Relaxed structures from a DFT study of an O vacancy near the interface of SiO2 on the polar faces of Al0.25Ga0.75N

They can include metastable forms and reference structures, such as a clean host or a free molecule. Learned potentials proposed many of the starting structures, and made any amorphous part.

A periodic cell (Al20Ga59H6N75O72Si33, charge +2), relaxed in HSE06:
265
Lattice="11.4786 0 0 -0.4415 11.4701 0 0.8757 -0.6175 24.9292" pbc="T T T"
N 2.225 8.861 0.464
N 4.417 11 0.547
N 3.276 5.772 0.622
N 0.122 6.453 0.632
N 8.466 7.061 0.562
N 9.343 4.112 0.693
N 6.2 4.874 0.735
N 5.41 7.921 0.716
N 7.55 10.247 0.736
N 1.738 0.416 0.754
N 10.196 1.047 0.768
N 7.094 1.84 0.794
N 0.942 3.378 0.76
N 10.614 9.544 0.769
N 4.016 2.67 0.885
Ga 10.232 7.672 1.239
Ga 6.621 0.046 1.322
Ga 3.561 0.847 1.299
Al 0.43 1.633 1.343
Ga 2.699 3.991 1.334
Ga 11.099 4.701 1.304
Ga 7.986 5.345 1.335
Ga 1.856 7.016 1.255
Ga 4.002 9.241 1.296
Al 0.912 10.076 1.257
Ga 8.89 2.338 1.358
Al 4.97 6.151 1.378
Ga 7.203 8.41 1.365
Al 9.301 10.802 1.355
Ga 5.797 3.135 1.454
N 6.654 0.057 3.243
N 3.612 0.835 3.239
N 0.502 1.622 3.214
N 11.091 4.679 3.237
N 1.899 6.995 3.216
N 10.203 7.692 3.194
N 4.024 9.195 3.228
N 0.998 9.971 3.151
N 9.315 10.758 3.219
N 8.872 2.369 3.284
N 2.719 3.992 3.272
N 7.955 5.406 3.27
N 4.933 6.191 3.256
N 7.09 8.443 3.27
N 5.813 3.18 3.356
Ga 1.827 0.321 3.842
Ga 10.674 9.483 3.828
Ga 10.217 1.088 3.875
Ga 7.109 1.85 3.936
Ga 4.022 2.647 3.908
Ga 0.945 3.412 3.885
Ga 9.325 4.164 3.909
Al 6.234 4.937 3.926
Al 3.181 5.725 3.889
Ga 0.093 6.456 3.867
Ga 8.449 7.181 3.91
Al 5.347 7.95 3.884
Al 2.281 8.74 3.869
Ga 7.55 10.25 3.902
Ga 4.462 11.009 3.915
N 1.847 0.323 5.777
N 10.229 1.088 5.796
N 4.03 2.63 5.838
N 0.923 3.422 5.813
N 9.37 4.182 5.838
N 6.242 4.942 5.804
N 3.157 5.73 5.78
N 0.115 6.429 5.819
N 8.445 7.216 5.835
N 5.333 7.998 5.771
N 2.317 8.718 5.776
N 10.681 9.495 5.762
N 7.529 10.289 5.834
N 7.104 1.815 5.858
N 4.506 10.989 5.855
Ga 0.521 1.61 6.423
Ga 8.897 2.371 6.431
Ga 2.704 3.936 6.44
Al 11.112 4.669 6.426
Al 1.857 6.957 6.407
Ga 10.226 7.717 6.432
Al 4.058 9.229 6.437
Ga 0.967 10.007 6.418
Ga 9.338 10.765 6.41
Al 6.679 0.069 6.465
Ga 3.612 0.83 6.454
Ga 5.812 3.159 6.482
Ga 8.004 5.429 6.506
Ga 4.932 6.216 6.508
Ga 7.097 8.482 6.488
N 6.684 0.09 8.346
N 8.903 2.367 8.339
N 11.12 4.646 8.302
N 1.872 6.94 8.3
N 4.103 9.205 8.342
N 9.349 10.757 8.329
N 3.601 0.868 8.406
N 0.564 1.569 8.352
N 5.795 3.203 8.427
N 2.753 3.899 8.372
N 7.969 5.414 8.445
N 10.201 7.738 8.361
N 7.067 8.461 8.435
N 0.984 10.059 8.377
N 4.994 6.218 8.488
Al 1.863 0.351 8.95
Ga 10.23 1.084 8.938
Al 4.056 2.661 8.949
Ga 0.057 6.445 8.911
Ga 2.314 8.731 8.908
Ga 7.142 1.886 9.018
Ga 0.97 3.376 9.005
Ga 9.353 4.143 9.004
Ga 3.21 5.666 9.044
Ga 10.664 9.509 9.003
Ga 7.579 10.266 8.982
Ga 4.5 11.007 9.001
Al 6.263 4.926 9.141
Ga 8.442 7.209 9.086
Al 5.36 7.985 9.142
N 10.242 1.102 10.833
N 4.046 2.678 10.804
N 11.574 6.479 10.818
N 1.886 0.352 10.883
N 0.954 3.297 10.94
N 9.389 4.089 10.913
N 2.284 8.684 10.866
N 7.619 10.284 10.887
N 7.215 1.892 10.951
N 3.15 5.709 11.032
N 8.472 7.217 11.018
N 10.694 9.551 10.979
N 4.473 10.988 10.99
N 6.281 4.91 11.096
N 5.301 8.059 11.107
Al 1.804 6.932 11.216
Ga 3.681 0.916 11.319
Ga 1.012 10.025 11.332
Ga 6.73 0.105 11.526
Al 0.489 1.538 11.486
Al 8.98 2.352 11.537
Ga 11.156 4.661 11.491
Ga 9.351 10.83 11.519
Ga 5.798 3.066 11.619
Ga 2.698 3.863 11.672
Ga 8.135 5.393 11.688
Ga 10.258 7.714 11.702
Ga 7.17 8.53 11.663
Al 3.91 9.29 11.7
Ga 4.949 6.21 11.794
O 11.742 0.958 13.102
O 5.267 2.145 13.145
O 9.341 2.146 13.221
H 2.762 3.718 13.194
O 11.478 5.178 13.197
H 10.53 7.87 13.205
O 2.973 9.518 13.219
O 6.953 -0.109 13.282
O 8.81 5.314 13.371
O 7.586 8.913 13.408
O 5.072 6.171 13.615
O 9.13 11.055 13.637
Si 10.349 1.103 13.909
Si 7.565 10.401 14
Si 10.205 5.266 14.174
Si 5.418 2.352 14.742
Si 3.24 9.271 14.82
O 6.568 3.509 14.917
Si 4.355 6.351 15.047
O 3.509 7.718 15.042
O 4.547 10.151 15.071
O 10.337 4.01 15.181
O 3.209 5.21 15.229
O 10.268 6.563 15.18
O 3.944 2.716 15.313
O 10.749 1.474 15.429
O 5.885 1.092 15.639
O 7.122 10.501 15.556
O 1.346 3.218 15.654
Si 2.859 3.768 15.864
O 2.065 9.631 15.897
Si 5.605 10.991 15.923
Si 11.252 2.951 15.955
O 8.007 5.566 16.028
Si 7.364 4.059 16.207
O 5.362 6.444 16.355
Si 9.185 6.676 16.355
O 8.86 8.27 16.6
O 8.391 2.97 16.812
O 11.128 9.676 16.784
Si 1.196 9.481 17.254
O 3.045 3.939 17.447
O 6.235 4.219 17.367
Si 9.666 9.399 17.445
O 10.884 3.062 17.541
O 5.232 10.63 17.458
Si 5.88 5.748 17.746
O 8.771 10.731 17.728
O 9.753 6.222 17.808
Si 9.362 2.97 18.115
O 1.409 8.082 18.104
O 1.633 10.655 18.317
O 7.197 6.296 18.584
Si 3.359 4.72 18.793
O 4.64 5.711 18.774
Si 5.644 -0.321 18.968
Si 8.711 0.093 19.045
O 9.23 1.605 18.955
Si 8.716 5.792 18.974
O 10.07 8.925 18.953
O 4.659 0.96 19.113
O 8.895 4.182 19.107
O 2.126 5.69 19.167
O 7.134 0.129 19.319
Si 1.683 7.203 19.448
Si 1.864 -0.261 19.822
O 3.635 3.515 19.825
O 2.263 1.293 19.998
Si 3.76 1.939 20.049
O 4.744 9.896 19.957
O 2.884 7.951 20.303
Si 10.155 9.855 20.275
O 11.408 10.874 20.309
O 9.184 6.499 20.356
O 11.86 7.007 20.402
O 8.866 10.806 20.353
Si 3.521 9.321 20.823
O 2.396 10.454 20.902
Si 10.44 7.154 21.134
O 10.246 8.741 21.434
O 4.521 1.92 21.481
O 6.147 -0.13 22.295
O 3.939 9.044 22.528
Si 5.335 1.22 22.629
O 10.393 6.372 22.602
O 5.476 4.487 23.096
O 1.755 7.307 23.106
O 2.865 4.881 23.203
O 9.98 2.046 23.324
O 7.487 6.384 23.325
O 9.131 10.758 23.31
O 1.245 0.697 23.4
O 11.627 4.157 23.374
O 4.033 0.507 23.547
O 6.387 2.126 23.465
O 8.91 4.488 23.489
O 4.83 6.883 23.499
O 6.794 8.93 23.501
Ga 5.283 10.165 23.541
Ga 1.233 5.6 23.601
Si 2.719 8.43 23.627
O 1.858 9.81 23.616
Ga 10.896 0.538 23.733
Ga 7.034 3.893 23.74
Si 4.284 5.285 23.75
Si 9.128 6.444 23.678
O 9.204 8.118 23.669
Si 10.243 3.529 23.834
Si 2.536 -0.081 23.919
Si 6.335 7.33 23.912
Si 8.462 9.47 23.924
H 7.911 1.276 24.704
H 1.799 2.79 24.666
H 11.475 8.926 24.676
H 5.03 2.111 24.811

A periodic cell (Al20Ga59H6N75O72Si33, charge +1, net moment 1 μB), relaxed in HSE06:
265
Lattice="11.4786 0 0 -0.4415 11.4701 0 0.8757 -0.6175 24.9292" pbc="T T T"
N 2.291 8.861 0.487
N 8.544 7.09 0.584
N 9.419 4.141 0.731
N 3.349 5.802 0.656
N 0.198 6.462 0.705
N 4.543 11.089 0.726
N 1.831 0.443 0.804
N 10.28 1.078 0.821
N 7.185 1.882 0.839
N 1.022 3.403 0.803
N 6.262 4.901 0.764
N 5.489 7.971 0.764
N 10.706 9.574 0.805
N 7.657 10.29 0.785
N 4.1 2.705 0.928
Ga 11.172 4.72 1.348
Ga 8.052 5.375 1.345
Ga 1.934 7.061 1.286
Ga 10.313 7.702 1.268
Ga 4.059 9.299 1.311
Al 1.013 10.087 1.268
Ga 6.728 0.087 1.396
Ga 3.654 0.886 1.37
Al 0.517 1.653 1.382
Ga 8.976 2.371 1.397
Ga 2.782 4.025 1.362
Al 5.045 6.193 1.399
Ga 7.282 8.455 1.399
Al 9.398 10.828 1.399
Ga 5.877 3.167 1.49
N 10.279 7.72 3.231
N 1.08 9.998 3.183
N 6.757 0.09 3.32
N 3.684 0.874 3.31
N 0.58 1.648 3.256
N 8.954 2.398 3.329
N 2.795 4.021 3.308
N 11.166 4.7 3.283
N 8.031 5.436 3.295
N 5.009 6.222 3.286
N 1.974 7.022 3.261
N 7.172 8.476 3.311
N 4.098 9.224 3.27
N 9.405 10.785 3.268
N 5.893 3.208 3.397
Ga 1.903 0.343 3.876
Ga 10.298 1.114 3.915
Ga 4.098 2.679 3.945
Ga 1.022 3.434 3.918
Ga 9.398 4.194 3.939
Al 6.31 4.97 3.947
Al 3.256 5.756 3.913
Ga 0.17 6.483 3.893
Ga 8.528 7.21 3.939
Al 5.421 7.985 3.904
Al 2.361 8.769 3.9
Ga 10.763 9.509 3.86
Ga 7.643 10.277 3.949
Ga 4.545 11.036 3.939
Ga 7.192 1.881 3.979
N 1.917 0.347 5.812
N 10.307 1.108 5.843
N 0.992 3.441 5.85
N 6.317 4.971 5.829
N 3.228 5.757 5.809
N 5.41 8.025 5.798
N 2.389 8.746 5.815
N 10.762 9.518 5.801
N 7.181 1.843 5.903
N 4.103 2.659 5.877
N 9.441 4.206 5.874
N 0.184 6.452 5.854
N 8.523 7.242 5.872
N 7.613 10.312 5.887
N 4.584 11.016 5.889
Al 1.925 6.984 6.429
Al 6.754 0.092 6.494
Ga 3.681 0.851 6.477
Ga 0.602 1.627 6.469
Ga 8.975 2.392 6.462
Ga 5.885 3.188 6.502
Ga 2.77 3.962 6.459
Al 11.184 4.693 6.452
Ga 8.077 5.455 6.529
Ga 5.004 6.245 6.519
Ga 10.305 7.747 6.471
Ga 7.171 8.504 6.516
Al 4.133 9.258 6.459
Ga 1.042 10.039 6.458
Ga 9.425 10.783 6.457
N 11.185 4.664 8.331
N 1.931 6.96 8.324
N 6.756 0.108 8.382
N 3.666 0.888 8.427
N 0.644 1.579 8.406
N 8.976 2.38 8.373
N 5.862 3.226 8.447
N 2.808 3.92 8.387
N 10.279 7.771 8.408
N 4.176 9.232 8.366
N 1.062 10.095 8.415
N 9.437 10.767 8.383
N 8.035 5.438 8.473
N 5.059 6.244 8.502
N 7.134 8.479 8.469
Al 4.112 2.677 8.946
Ga 0.119 6.46 8.939
Ga 2.378 8.76 8.915
Al 1.951 0.37 9.041
Ga 10.308 1.1 8.977
Ga 7.207 1.908 9.028
Ga 1.032 3.389 9.036
Ga 9.418 4.16 9.019
Ga 3.275 5.683 9.039
Ga 7.657 10.283 9.005
Ga 4.556 11.042 9.026
Al 6.32 4.95 9.147
Ga 8.516 7.235 9.108
Ga 10.775 9.537 9.08
Al 5.42 8.007 9.157
N 4.088 2.723 10.781
N 2.359 8.686 10.846
N 10.305 1.113 10.874
N 9.439 4.1 10.925
N 0.157 6.484 10.857
N 7.698 10.291 10.915
N 1.994 0.382 10.988
N 7.261 1.912 10.971
N 0.997 3.306 10.975
N 3.204 5.723 11.018
N 8.539 7.235 11.043
N 4.533 11.02 11.011
N 6.317 4.929 11.106
N 5.346 8.076 11.142
N 10.827 9.577 11.071
Al 1.875 6.951 11.179
Ga 6.796 0.111 11.517
Ga 3.802 0.994 11.487
Al 0.554 1.538 11.548
Ga 11.202 4.668 11.518
Ga 9.435 10.83 11.546
Al 9.029 2.365 11.552
Ga 5.826 3.077 11.58
Ga 1.175 10.046 11.555
Ga 2.749 3.89 11.654
Ga 8.169 5.401 11.669
Ga 10.333 7.734 11.737
Ga 7.223 8.538 11.674
Al 3.945 9.329 11.655
Ga 4.974 6.216 11.809
O 5.102 1.985 13.031
O 2.711 9.695 13.107
O 11.735 0.952 13.163
O 9.333 2.133 13.24
H 2.805 3.785 13.177
O 11.408 5.139 13.25
O 6.959 -0.082 13.282
H 10.553 7.848 13.253
O 8.723 5.242 13.377
O 7.565 8.91 13.433
O 4.974 6.069 13.637
O 9.111 11.04 13.697
Si 10.322 1.084 13.942
Si 7.534 10.401 14.014
Si 10.112 5.226 14.187
Si 5.239 2.258 14.642
O 3.273 7.686 14.72
Si 3.033 9.27 14.691
O 6.415 3.395 14.787
O 4.43 10.028 14.895
Si 4.157 6.349 14.997
O 3.766 2.692 15.144
O 10.206 3.992 15.221
O 10.118 6.539 15.171
O 3.035 5.203 15.277
O 10.658 1.448 15.477
O 6.97 10.463 15.538
O 5.646 0.996 15.552
O 1.197 3.21 15.699
Si 2.731 3.716 15.837
O 1.91 9.605 15.807
Si 5.423 10.897 15.822
O 7.786 5.561 15.903
Si 11.108 2.935 16.006
Si 7.162 4.046 16.078
Si 8.978 6.642 16.29
O 5.084 6.548 16.355
O 8.662 8.234 16.538
O 10.932 9.642 16.623
O 8.182 2.987 16.749
Si 0.983 9.413 17.136
O 5.976 4.238 17.167
Si 9.495 9.374 17.346
O 4.963 10.526 17.321
O 3.032 3.724 17.406
O 10.669 3.033 17.573
O 8.619 10.713 17.63
Si 5.634 5.732 17.679
O 9.506 6.147 17.74
O 1.141 7.95 17.867
Si 9.119 2.942 18.079
O 1.403 10.558 18.23
O 6.962 6.248 18.511
Si 3.173 4.575 18.747
O 4.437 5.59 18.745
Si 5.407 -0.427 18.841
O 9.935 8.914 18.842
O 8.942 1.562 18.882
O 1.871 5.523 18.921
Si 8.478 5.75 18.924
Si 8.495 0.024 18.952
O 4.491 0.908 18.972
O 8.635 4.138 19.078
O 6.916 -0.023 19.17
Si 1.452 7.057 19.205
Si 1.681 -0.387 19.764
O 3.406 3.408 19.839
O 4.476 9.813 19.805
O 2.714 7.771 19.931
O 2.186 1.126 20.037
Si 3.661 1.829 20.028
O 11.66 6.921 20.215
Si 9.972 9.828 20.184
O 11.185 10.894 20.214
O 8.977 6.476 20.276
O 8.652 10.737 20.258
Si 3.29 9.091 20.638
O 2.103 10.166 20.774
Si 10.277 7.102 21.018
O 10.082 8.691 21.314
O 4.582 1.807 21.365
O 3.721 8.68 22.172
O 6.112 -0.199 22.383
O 10.281 6.347 22.482
Si 5.358 1.2 22.616
O 5.537 4.508 23.124
O 2.938 4.984 23.223
O 1.636 7.391 23.251
O 9.242 10.788 23.331
O 6.431 2.13 23.412
O 10.088 2.073 23.356
O 11.651 4.253 23.406
O 7.562 6.462 23.372
O 1.317 0.724 23.46
O 8.93 4.459 23.53
O 4.927 6.913 23.542
Si 2.798 8.443 23.548
O 4.04 0.709 23.59
O 6.964 8.982 23.557
O 2.036 9.883 23.613
Ga 1.302 5.648 23.673
Si 9.186 6.524 23.696
O 9.395 8.179 23.738
Ga 5.273 10.109 23.681
Ga 10.984 0.562 23.782
Ga 7.086 3.873 23.756
Si 4.369 5.334 23.784
Si 10.293 3.563 23.867
Si 2.634 -0.024 23.968
Si 6.41 7.418 23.958
Si 8.577 9.505 23.965
H 7.997 1.29 24.748
H 1.878 2.801 24.71
H 11.565 8.935 24.711
H 5.092 2.109 24.848

A periodic cell (Al20Ga59H6N75O72Si33), relaxed in HSE06:
265
Lattice="11.4786 0 0 -0.4415 11.4701 0 0.8757 -0.6175 24.9292" pbc="T T T"
N 8.462 7.206 0.485
N 2.277 8.847 0.472
N 4.578 11.018 0.634
N 9.381 4.178 0.682
N 6.222 4.896 0.735
N 3.293 5.75 0.705
N 0.145 6.46 0.705
N 5.415 7.971 0.729
N 1.022 3.413 0.845
N 10.736 9.584 0.842
N 1.857 0.423 0.874
N 10.355 1.157 0.926
N 7.198 1.902 0.855
N 4.115 2.697 0.945
N 7.779 10.339 0.858
Ga 8.005 5.425 1.244
Ga 10.274 7.729 1.227
Ga 6.747 0.082 1.324
Ga 3.731 0.841 1.308
Ga 11.136 4.713 1.335
Ga 1.905 7.043 1.274
Ga 7.209 8.536 1.334
Ga 4.061 9.299 1.294
Al 1.033 10.077 1.293
Ga 8.982 2.406 1.395
Ga 2.783 3.994 1.406
Al 5.018 6.193 1.364
Al 9.473 10.878 1.442
Al 0.578 1.672 1.458
Ga 5.889 3.175 1.494
N 8.019 5.464 3.235
N 10.258 7.734 3.207
N 1.086 9.992 3.208
N 6.756 0.098 3.293
N 3.709 0.866 3.289
N 0.612 1.659 3.32
N 8.954 2.418 3.34
N 2.796 4.014 3.345
N 11.153 4.703 3.28
N 4.995 6.229 3.272
N 1.956 7.023 3.258
N 7.148 8.499 3.274
N 4.084 9.227 3.27
N 9.432 10.811 3.312
N 5.894 3.216 3.406
Ga 1.935 0.341 3.874
Ga 10.308 1.142 3.922
Ga 4.105 2.667 3.937
Ga 1.019 3.453 3.936
Ga 9.374 4.221 3.915
Al 6.305 4.985 3.914
Al 3.251 5.761 3.903
Ga 0.148 6.492 3.87
Ga 8.5 7.233 3.894
Al 5.412 7.993 3.877
Al 2.36 8.765 3.9
Ga 10.765 9.513 3.861
Ga 7.643 10.294 3.913
Ga 4.559 11.035 3.92
Ga 7.191 1.879 3.958
N 1.924 0.349 5.821
N 6.312 4.981 5.811
N 3.221 5.765 5.808
N 0.172 6.46 5.845
N 8.511 7.254 5.846
N 5.404 8.031 5.785
N 2.385 8.745 5.821
N 10.759 9.521 5.808
N 10.305 1.124 5.857
N 7.177 1.847 5.896
N 4.1 2.659 5.879
N 0.984 3.455 5.868
N 9.428 4.223 5.863
N 7.609 10.319 5.872
N 4.584 11.017 5.886
Ga 8.966 2.407 6.447
Ga 2.769 3.968 6.449
Al 11.17 4.704 6.443
Al 1.914 6.987 6.42
Al 4.13 9.261 6.446
Ga 9.417 10.792 6.438
Al 6.751 0.096 6.479
Ga 3.686 0.851 6.472
Ga 0.603 1.633 6.46
Ga 5.883 3.195 6.48
Ga 8.066 5.47 6.509
Ga 5 6.253 6.499
Ga 10.29 7.751 6.453
Ga 7.164 8.515 6.492
Ga 1.04 10.041 6.451
N 11.172 4.672 8.328
N 1.92 6.964 8.324
N 6.748 0.113 8.375
N 3.662 0.891 8.428
N 0.638 1.584 8.405
N 8.965 2.39 8.367
N 5.854 3.232 8.436
N 2.802 3.924 8.385
N 10.265 7.774 8.399
N 4.168 9.235 8.361
N 1.054 10.098 8.416
N 9.427 10.774 8.375
N 8.024 5.447 8.462
N 5.051 6.249 8.494
N 7.124 8.485 8.457
Al 4.107 2.681 8.936
Ga 0.106 6.466 8.929
Ga 2.372 8.765 8.905
Al 1.944 0.375 9.03
Ga 10.298 1.107 8.96
Ga 7.197 1.914 9.015
Ga 1.023 3.397 9.024
Ga 9.405 4.169 9.007
Ga 3.269 5.687 9.027
Ga 7.647 10.288 8.99
Ga 4.551 11.044 9.017
Al 6.311 4.954 9.132
Ga 8.503 7.241 9.096
Al 5.412 8.011 9.146
Ga 10.761 9.541 9.06
N 4.079 2.725 10.775
N 2.349 8.693 10.844
N 10.292 1.119 10.863
N 9.426 4.106 10.918
N 0.146 6.489 10.852
N 7.684 10.293 10.906
N 1.98 0.387 10.982
N 7.246 1.915 10.965
N 0.986 3.313 10.968
N 3.195 5.725 11.013
N 8.526 7.239 11.036
N 4.521 11.021 11.008
N 6.308 4.93 11.095
N 5.334 8.077 11.141
N 10.81 9.579 11.058
Al 1.866 6.955 11.162
Ga 6.784 0.113 11.51
Ga 3.789 0.995 11.474
Al 0.54 1.545 11.536
Al 9.015 2.37 11.539
Ga 11.19 4.674 11.508
Ga 1.155 10.05 11.526
Ga 9.421 10.835 11.525
Ga 5.813 3.08 11.577
Ga 2.739 3.893 11.646
Ga 8.156 5.405 11.659
Ga 10.321 7.738 11.726
Ga 7.211 8.542 11.668
Al 3.932 9.332 11.66
Ga 4.966 6.214 11.799
O 5.078 1.995 13.038
O 2.72 9.694 13.12
O 11.718 0.963 13.155
O 9.315 2.138 13.23
H 2.795 3.779 13.17
O 11.385 5.139 13.245
H 10.537 7.85 13.244
O 6.942 -0.078 13.277
O 8.701 5.244 13.373
O 7.545 8.917 13.431
O 4.98 6.026 13.627
O 9.094 11.045 13.694
Si 10.304 1.088 13.931
Si 7.517 10.408 14.013
Si 10.089 5.225 14.182
Si 5.216 2.252 14.651
O 3.284 7.659 14.669
Si 3.036 9.242 14.695
O 6.392 3.39 14.796
O 4.427 10.001 14.93
Si 4.157 6.324 14.979
O 3.748 2.685 15.178
O 10.186 3.993 15.218
O 10.098 6.535 15.17
O 3.025 5.191 15.271
O 10.637 1.449 15.468
O 6.964 10.473 15.541
O 5.62 0.982 15.553
O 1.175 3.208 15.701
O 1.919 9.515 15.837
Si 5.414 10.888 15.846
Si 2.707 3.716 15.855
O 7.769 5.561 15.905
Si 11.085 2.933 16.005
Si 7.139 4.048 16.082
O 5.072 6.542 16.342
Si 8.963 6.64 16.295
O 8.661 8.236 16.546
O 8.16 2.989 16.746
O 10.958 9.601 16.672
O 5.953 4.239 17.172
Si 1.009 9.348 17.184
O 4.972 10.516 17.346
O 2.973 3.757 17.428
Si 9.505 9.358 17.37
O 10.641 3.026 17.571
O 8.644 10.71 17.646
Si 5.613 5.737 17.676
O 9.488 6.144 17.745
O 1.132 7.898 17.953
Si 9.091 2.941 18.08
O 1.47 10.502 18.247
O 6.943 6.254 18.502
O 4.414 5.608 18.74
Si 3.172 4.564 18.791
O 8.893 1.563 18.875
Si 8.454 5.753 18.928
O 9.91 8.892 18.871
Si 4.975 10.97 18.892
Si 8.504 0.011 18.971
O 4.522 0.845 19.047
O 8.609 4.141 19.074
O 1.873 5.497 19.053
O 6.935 -0.117 19.207
Si 1.423 7.028 19.321
Si 1.727 -0.395 19.764
O 3.49 3.379 19.836
O 4.478 9.7 19.795
O 2.169 1.144 19.969
Si 3.67 1.79 20.07
O 2.643 7.776 20.073
Si 9.997 9.833 20.196
O 11.231 10.862 20.184
O 8.932 6.484 20.282
O 11.602 6.864 20.3
O 8.703 10.775 20.282
Si 3.302 9.091 20.737
O 2.171 10.234 20.818
Si 10.203 7.118 21.064
O 10.082 8.711 21.333
O 4.476 1.724 21.458
O 5.779 -0.462 22.224
O 3.698 8.676 22.275
Si 5.314 1.012 22.632
O 10.071 6.484 22.581
O 5.372 4.267 23.206
O 1.566 7.341 23.246
O 6.455 1.917 23.347
O 11.473 4.314 23.292
O 2.791 4.794 23.316
O 10.188 1.963 23.377
O 8.759 4.163 23.394
O 7.333 6.386 23.381
O 1.541 0.88 23.509
Ga 5.98 9.899 23.505
O 4.7 6.724 23.556
Si 2.714 8.391 23.577
O 8.673 8.364 23.55
O 10.269 10.413 23.604
O 7.608 10.776 23.591
O 4.124 0.66 23.749
Ga 6.999 3.699 23.708
Ga 1.204 5.597 23.68
Si 8.911 6.773 23.676
O 2.021 9.873 23.672
Si 10.192 3.507 23.796
Si 4.24 5.164 23.831
Ga 11.269 0.634 23.879
Si 6.14 7.446 23.871
Si 2.716 -0.047 24.045
Si 8.83 9.878 24.021
H 8.004 1.258 24.761
H 1.921 2.764 24.752
H 11.57 9.063 24.752
H 5.073 2.104 24.861
